Computed values

With derived from r2SCAN, and from the RPA on the lowest face (on RPBE's orbitals, with r2SCAN's relaxation), we obtain for rhombohedral PrRbO2 [R-3m] a Griffith toughness by the RPA of 0.376 MPa √m. With DFT (r2SCAN), we obtain for orthorhombic RhNi2B [Pnma] a calculated band gap of 0.00 eV. Calculations on monoclinic Al3Ho2Si2 [C2/m] with DFT (r2SCAN) (remark: 4f moments left out) yield a magnetic moment of 0.00 μB per atom. Calculations on Sc7Cu2Te2 [Imm2] with r2SCAN+rVV10 yield a formation energy of -0.60 eV per atom. With r2SCAN+rVV10, we obtain for hexagonal In2SrAs2 [P6_3/mmc] a bulk modulus of 53 GPa. With DFT (r2SCAN), we obtain for the (110) facet of monoclinic Ag24Sb7AsS32 [Cm] a surface energy of 0.19 J/m². Calculations on half-Heusler RhTiSb [F-43m] with DFT (r2SCAN) yield a volume of 19.0 Å³ per atom. Calculations on monoclinic Sc8As4Se3 [C2/m] with DFT-PBEsol yield a shear modulus of 53 GPa and a Young's modulus of 130 GPa.